compound	system	theory	remark	shortest O-Si bond distance [Å]	maximum bond distance r_max(O–Si) [Å]	distance from surface O to the bonded Si atom of the adsorbate [Å]
dried a-SiO₂ slab with a free OH coverage of 1.4 nm⁻² and strained Si exposed at the surface	surface O atom (bonded to 2 Si, and to Si of the adsorbate; 0.7 Å below the adsorbate-free surface's top heavy atom) beside intact adsorbed Si(nPr)(OMe)3, surface coverage 0.69 nm⁻²	r2SCAN+rVV10	one small patch, and a learned potential made the glass; the surface is metastable, as it has a lower form	1.70	1.97	1.70